Relaxed structures from a DFT study of O2 adsorbed on fluorinated bixbyite In2O3(111), with 10.1 F per nm²

They can include metastable forms and reference structures, such as a clean host or a free molecule. Learned potentials proposed many of the starting structures, and made any amorphous part.

A slab (F18In48O65, net moment 2 μB), relaxed in r2SCAN+rVV10 with the first 40 atoms held:
131
Lattice="14.3236 0 0 -7.1618 12.4046 0 0 0 26" pbc="T T F"
O -0.072 6.263 5
O 1.769 9.211 5
O -1.705 9.331 5
O 3.417 6.011 5.369
O -3.668 6.436 5.37
O 0.243 12.359 5.369
O 10.505 0.03 5.508
O 8.788 2.981 5.468
O 1.933 3.287 5.507
O 5.347 3.3 5.468
O 7.343 6.12 5.468
O 9.039 9.083 5.508
In -0.003 8.268 5.784
In 6.966 1.944 5.857
In 9.152 5.06 5.857
In 5.36 5.396 5.857
In -1.804 5.543 5.966
In 3.259 8.071 5.965
In -1.462 11.191 5.966
In 10.611 2.016 6.104
In 3.6 2.203 6.105
In 1.517 5.307 6.093
In 7.268 8.181 6.105
In -3.327 8.433 6.094
In 1.802 11.065 6.093
In 0.326 2.225 6.333
In -5.4 11.005 6.333
In 5.066 11.575 6.333
O 1.904 0.682 6.372
O 12.775 1.308 6.37
O 6.798 10.41 6.373
O 5.116 0.781 6.595
O 11.085 4.04 6.595
O 5.277 7.579 6.595
O -0.346 4.232 6.854
O 3.665 9.989 6.854
O -3.326 10.585 6.854
O 1.596 7.308 7.069
O -1.633 7.364 7.07
O 0.03 10.133 7.069
O 7.24 2.197 7.92
O 5.429 5.05 7.937
O 8.793 5.144 7.923
O 10.558 1.809 8.212
O 3.434 2.37 8.216
O 7.463 8.172 8.237
O 1.98 11.611 8.349
O 1.905 4.914 8.361
O -3.932 8.282 8.358
O 0.316 1.998 8.506
O -5.605 11.145 8.489
O 5.313 11.677 8.468
In 5.356 1.284 8.739
In 12.586 1.348 8.786
In 10.51 4.028 8.76
In 5.611 7.084 8.811
In 6.87 10.195 8.832
In 2.058 0.841 8.864
In 7.152 4.07 8.956
In 0.011 4.186 8.989
In -3.583 10.284 8.979
In 3.563 10.324 8.975
In 8.737 1.151 9.1
In 3.771 4.293 9.129
In 8.922 6.933 9.147
In 1.763 6.992 9.117
In -2.075 7.383 9.12
In 0.255 10.484 9.141
O 5.19 9.05 9.524
O -3.226 12.321 9.498
O -1.941 3.399 9.553
O -0.283 6.328 9.59
O -1.583 9.472 9.567
O 6.852 0.109 9.669
O 3.795 6.478 9.742
O 1.822 9.056 9.729
O 10.784 5.91 9.767
O 5.469 3.087 9.904
O 8.913 3.223 9.941
O 7.081 5.888 9.974
O 12.786 0.936 10.89
O 1.827 0.85 10.988
O 7.193 10.463 10.956
O 3.737 10.783 11.047
O 0.162 4.056 11.14
O -3.818 10.158 11.144
O 9.093 0.817 11.165
O 3.275 4.147 11.197
O 8.809 7.528 11.198
F 1.688 6.492 11.32
O -2.041 7.457 11.492
O 0.172 10.574 11.527
F 5.801 7.393 11.605
In -1.583 2.951 11.684
In -1.69 9.472 11.738
In -3.616 12.238 11.701
In 0.121 0.025 11.836
In -0.373 6.176 11.784
In 5.343 9.491 11.76
In 7.149 0.219 11.865
In 3.768 6.393 11.921
In 2.003 9.581 11.917
O 5.223 1.026 12.041
In 4.92 3.061 11.977
F 7.045 3.523 12.018
In 10.52 6.446 11.96
In 10.924 0.18 12.085
In 9.13 2.893 12.065
In 7.398 5.927 12.073
In 8.779 9.372 12.171
O 9.249 4.932 12.416
F -2.162 4.955 12.352
F 0.242 8.19 12.532
O 3.595 8.406 12.452
O 11.045 2.208 12.623
In 1.691 3.746 12.551
F 5.344 5.124 12.598
F 0.099 2.047 12.923
F -2.178 11.006 13.019
F -5.413 11.438 13.001
F 5.57 11.662 12.976
F 3.114 2.402 13.22
F 6.943 9.247 13.191
F 2.4 11.295 13.221
F 7.929 1.531 13.336
F -4.052 8.244 13.252
F 0.287 5.114 13.473
F 2.847 5.314 13.488
F 7.409 6.612 13.91
O 5.577 3.049 14.535
O 6.494 3.706 14.959

A slab (F18In48O65, net moment 2 μB), relaxed in r2SCAN+rVV10 with the first 40 atoms held:
131
Lattice="14.3236 0 0 -7.1618 12.4046 0 0 0 26" pbc="T T F"
O -0.072 6.263 5
O 1.769 9.211 5
O -1.705 9.331 5
O 3.417 6.011 5.369
O -3.668 6.436 5.37
O 0.243 12.359 5.369
O 10.505 0.03 5.508
O 8.788 2.981 5.468
O 1.933 3.287 5.507
O 5.347 3.3 5.468
O 7.343 6.12 5.468
O 9.039 9.083 5.508
In -0.003 8.268 5.784
In 6.966 1.944 5.857
In 9.152 5.06 5.857
In 5.36 5.396 5.857
In -1.804 5.543 5.966
In 3.259 8.071 5.965
In -1.462 11.191 5.966
In 10.611 2.016 6.104
In 3.6 2.203 6.105
In 1.517 5.307 6.093
In 7.268 8.181 6.105
In -3.327 8.433 6.094
In 1.802 11.065 6.093
In 0.326 2.225 6.333
In -5.4 11.005 6.333
In 5.066 11.575 6.333
O 1.904 0.682 6.372
O 12.775 1.308 6.37
O 6.798 10.41 6.373
O 5.116 0.781 6.595
O 11.085 4.04 6.595
O 5.277 7.579 6.595
O -0.346 4.232 6.854
O 3.665 9.989 6.854
O -3.326 10.585 6.854
O 1.596 7.308 7.069
O -1.633 7.364 7.07
O 0.03 10.133 7.069
O 7.239 2.197 7.92
O 5.43 5.049 7.937
O 8.792 5.144 7.923
O 10.558 1.808 8.212
O 3.435 2.371 8.217
O 7.462 8.172 8.236
O 1.979 11.611 8.35
O 1.906 4.914 8.362
O -3.932 8.282 8.356
O 0.316 1.998 8.506
O -5.605 11.145 8.489
O 5.313 11.677 8.468
In 5.356 1.284 8.739
In 12.587 1.348 8.786
In 10.51 4.028 8.76
In 5.612 7.084 8.811
In 6.87 10.195 8.832
In 2.058 0.841 8.864
In 7.153 4.07 8.956
In 0.011 4.186 8.989
In -3.585 10.283 8.98
In 3.562 10.324 8.975
In 8.737 1.151 9.1
In 3.772 4.294 9.13
In 8.923 6.934 9.146
In 1.764 6.992 9.118
In -2.075 7.383 9.12
In 0.254 10.483 9.141
O 5.19 9.049 9.525
O -3.226 12.322 9.499
O -1.94 3.399 9.553
O -0.282 6.328 9.59
O -1.585 9.472 9.567
O 6.851 0.109 9.669
O 3.797 6.478 9.743
O 1.822 9.056 9.728
O 10.785 5.91 9.766
O 5.469 3.087 9.903
O 8.912 3.222 9.94
O 7.08 5.888 9.976
O 12.786 0.936 10.889
O 1.826 0.851 10.989
O 7.192 10.463 10.955
O 3.736 10.783 11.047
O 0.165 4.055 11.14
O -3.821 10.159 11.145
O 9.091 0.816 11.165
O 3.282 4.153 11.202
O 8.813 7.532 11.194
F 1.69 6.489 11.32
O -2.041 7.456 11.49
O 0.169 10.572 11.526
F 5.802 7.391 11.61
In -1.582 2.951 11.684
In -1.696 9.472 11.738
In -3.618 12.239 11.7
In 0.12 0.023 11.837
In -0.372 6.177 11.784
In 5.341 9.491 11.759
In 7.147 0.217 11.863
In 3.771 6.39 11.925
In 2.001 9.579 11.918
O 5.221 1.029 12.045
In 4.926 3.067 11.976
F 7.046 3.528 12.015
In 10.519 6.448 11.962
In 10.923 0.18 12.085
In 9.13 2.891 12.064
In 7.4 5.924 12.074
In 8.774 9.368 12.178
F -2.162 4.955 12.349
O 9.252 4.929 12.41
F 0.243 8.189 12.532
O 3.594 8.405 12.451
O 11.044 2.208 12.622
In 1.691 3.748 12.551
F 5.351 5.126 12.622
F 0.098 2.048 12.923
F -2.176 11.01 13.019
F -5.413 11.438 13.002
F 5.568 11.67 12.977
F 3.112 2.403 13.223
F -4.04 8.252 13.248
F 6.935 9.27 13.195
F 2.397 11.294 13.22
F 7.922 1.53 13.334
F 0.284 5.114 13.473
F 2.844 5.316 13.491
F 7.479 6.684 13.88
O 5.597 3.024 14.525
O 5.497 2.018 15.179

A slab (F18In48O65, net moment 2 μB), relaxed in r2SCAN+rVV10 with the first 40 atoms held:
131
Lattice="14.3236 0 0 -7.1618 12.4046 0 0 0 26" pbc="T T F"
O -0.072 6.263 5
O 1.769 9.211 5
O -1.705 9.331 5
O 3.417 6.011 5.369
O -3.668 6.436 5.37
O 0.243 12.359 5.369
O 10.505 0.03 5.508
O 8.788 2.981 5.468
O 1.933 3.287 5.507
O 5.347 3.3 5.468
O 7.343 6.12 5.468
O 9.039 9.083 5.508
In -0.003 8.268 5.784
In 6.966 1.944 5.857
In 9.152 5.06 5.857
In 5.36 5.396 5.857
In -1.804 5.543 5.966
In 3.259 8.071 5.965
In -1.462 11.191 5.966
In 10.611 2.016 6.104
In 3.6 2.203 6.105
In 1.517 5.307 6.093
In 7.268 8.181 6.105
In -3.327 8.433 6.094
In 1.802 11.065 6.093
In 0.326 2.225 6.333
In -5.4 11.005 6.333
In 5.066 11.575 6.333
O 1.904 0.682 6.372
O 12.775 1.308 6.37
O 6.798 10.41 6.373
O 5.116 0.781 6.595
O 11.085 4.04 6.595
O 5.277 7.579 6.595
O -0.346 4.232 6.854
O 3.665 9.989 6.854
O -3.326 10.585 6.854
O 1.596 7.308 7.069
O -1.633 7.364 7.07
O 0.03 10.133 7.069
O 7.239 2.195 7.918
O 5.433 5.051 7.934
O 8.793 5.145 7.925
O 10.557 1.808 8.213
O 3.436 2.374 8.216
O 7.465 8.17 8.239
O 1.978 11.609 8.349
O 1.905 4.916 8.359
O -3.933 8.281 8.355
O 0.318 1.996 8.505
O -5.605 11.148 8.489
O 5.312 11.675 8.468
In 5.358 1.284 8.736
In 12.587 1.347 8.784
In 10.511 4.029 8.766
In 5.614 7.085 8.807
In 6.871 10.195 8.831
In 2.06 0.843 8.867
In 7.157 4.073 8.95
In 0.012 4.186 8.988
In -3.584 10.282 8.977
In 3.562 10.323 8.976
In 8.737 1.148 9.099
In 3.772 4.3 9.121
In 1.761 6.993 9.117
In -2.081 7.377 9.122
In 0.251 10.481 9.143
In 8.927 6.932 9.156
O 5.193 9.048 9.53
O -3.224 12.324 9.495
O -1.938 3.395 9.55
O -0.285 6.327 9.59
O -1.586 9.466 9.569
O 6.849 0.108 9.672
O 3.799 6.482 9.739
O 1.821 9.057 9.728
O 10.783 5.908 9.774
O 5.471 3.092 9.895
O 8.905 3.216 9.939
O 7.074 5.887 9.98
O 12.795 0.934 10.887
O 1.837 0.863 10.997
O 7.194 10.465 10.953
O 3.736 10.783 11.046
O 0.176 4.05 11.137
O -3.825 10.165 11.135
O 9.092 0.809 11.164
O 3.285 4.171 11.197
O 8.82 7.527 11.203
F 1.689 6.493 11.314
O -2.046 7.451 11.502
O 0.164 10.568 11.528
F 5.802 7.38 11.635
In -1.573 2.945 11.68
In -1.706 9.467 11.74
In -3.611 12.236 11.695
In 0.127 0.026 11.838
In -0.373 6.174 11.782
In 5.338 9.49 11.758
In 7.145 0.213 11.868
In 3.772 6.387 11.921
In 1.996 9.575 11.918
O 5.221 1.037 12.046
In 4.923 3.069 11.955
F 7.031 3.513 12.048
In 10.518 6.449 12
In 10.924 0.176 12.086
In 9.128 2.878 12.062
In 7.398 5.918 12.077
In 8.766 9.373 12.172
F -2.159 4.939 12.309
O 9.242 4.915 12.387
O 3.593 8.403 12.446
F 0.244 8.185 12.533
O 11.049 2.203 12.618
In 1.697 3.755 12.556
F 5.349 5.116 12.664
F 0.115 2.051 12.927
F -2.177 11.017 13.011
F -5.415 11.441 13.001
F 5.571 11.675 12.977
F -4.027 8.319 13.238
F 6.923 9.275 13.194
F 2.398 11.288 13.22
F 7.931 1.518 13.336
F 3.167 2.47 13.256
F 0.269 5.106 13.473
F 2.824 5.342 13.488
F 7.598 6.722 13.861
O -3.342 5.994 14.663
O 10.184 6.367 15.485

A slab (F18In48O65, net moment 2 μB), relaxed in r2SCAN+rVV10 with the first 40 atoms held:
131
Lattice="14.3236 0 0 -7.1618 12.4046 0 0 0 26" pbc="T T F"
O -0.072 6.263 5
O 1.769 9.211 5
O -1.705 9.331 5
O 3.417 6.011 5.369
O -3.668 6.436 5.37
O 0.243 12.359 5.369
O 10.505 0.03 5.508
O 8.788 2.981 5.468
O 1.933 3.287 5.507
O 5.347 3.3 5.468
O 7.343 6.12 5.468
O 9.039 9.083 5.508
In -0.003 8.268 5.784
In 6.966 1.944 5.857
In 9.152 5.06 5.857
In 5.36 5.396 5.857
In -1.804 5.543 5.966
In 3.259 8.071 5.965
In -1.462 11.191 5.966
In 10.611 2.016 6.104
In 3.6 2.203 6.105
In 1.517 5.307 6.093
In 7.268 8.181 6.105
In -3.327 8.433 6.094
In 1.802 11.065 6.093
In 0.326 2.225 6.333
In -5.4 11.005 6.333
In 5.066 11.575 6.333
O 1.904 0.682 6.372
O 12.775 1.308 6.37
O 6.798 10.41 6.373
O 5.116 0.781 6.595
O 11.085 4.04 6.595
O 5.277 7.579 6.595
O -0.346 4.232 6.854
O 3.665 9.989 6.854
O -3.326 10.585 6.854
O 1.596 7.308 7.069
O -1.633 7.364 7.07
O 0.03 10.133 7.069
O 7.242 2.193 7.919
O 5.432 5.049 7.934
O 8.793 5.143 7.924
O 10.558 1.809 8.213
O 3.435 2.37 8.216
O 7.463 8.171 8.237
O 1.979 11.611 8.349
O 1.903 4.915 8.357
O -3.931 8.281 8.356
O 0.318 1.997 8.507
O -5.604 11.147 8.49
O 5.313 11.677 8.468
In 5.358 1.28 8.737
In 12.587 1.348 8.787
In 10.511 4.027 8.763
In 5.613 7.084 8.809
In 6.87 10.196 8.832
In 2.059 0.842 8.87
In 7.156 4.07 8.95
In 0.011 4.186 8.989
In -3.584 10.282 8.98
In 3.562 10.324 8.975
In 8.738 1.15 9.103
In 3.77 4.297 9.12
In 8.923 6.932 9.146
In 1.761 6.992 9.118
In -2.075 7.383 9.122
In 0.253 10.484 9.142
O 5.191 9.049 9.525
O -3.225 12.32 9.501
O -1.94 3.398 9.554
O -0.286 6.326 9.591
O -1.584 9.472 9.57
O 6.851 0.108 9.674
O 3.797 6.479 9.737
O 1.822 9.058 9.727
O 10.784 5.91 9.768
O 5.471 3.088 9.892
O 8.909 3.221 9.945
O 7.076 5.883 9.977
O 12.793 0.937 10.891
O 1.836 0.858 10.999
O 7.193 10.465 10.954
O 3.739 10.786 11.045
O 0.166 4.052 11.14
O -3.821 10.153 11.146
O 9.094 0.814 11.167
O 3.276 4.154 11.189
O 8.809 7.528 11.19
F 1.692 6.464 11.305
O -2.042 7.459 11.497
O 0.166 10.574 11.537
F 5.797 7.38 11.613
In -1.577 2.95 11.686
In -1.695 9.473 11.743
In -3.612 12.232 11.701
In 0.125 0.025 11.84
In -0.373 6.172 11.786
In 5.34 9.488 11.757
In 7.148 0.219 11.87
In 3.771 6.389 11.92
In 2.004 9.582 11.914
O 5.222 1.035 12.046
In 4.92 3.066 11.952
F 7.035 3.515 12.04
In 10.516 6.446 11.963
In 10.927 0.18 12.087
In 9.129 2.888 12.07
In 7.395 5.917 12.076
In 8.766 9.365 12.173
F -2.166 4.953 12.344
O 9.247 4.927 12.41
O 3.595 8.405 12.444
F 0.28 8.178 12.497
O 11.048 2.208 12.621
In 1.697 3.751 12.554
F 5.339 5.107 12.64
F 0.115 2.05 12.926
F -2.185 11.02 13.015
F -5.415 11.434 13.001
F 5.572 11.673 12.978
F 6.926 9.267 13.191
F 2.404 11.292 13.221
F 7.932 1.525 13.338
F 3.165 2.463 13.255
F -4.075 8.243 13.255
F 0.279 5.103 13.475
F 2.831 5.337 13.483
F 7.476 6.687 13.876
O -1.618 7.249 14.623
O -1.593 8.453 14.646
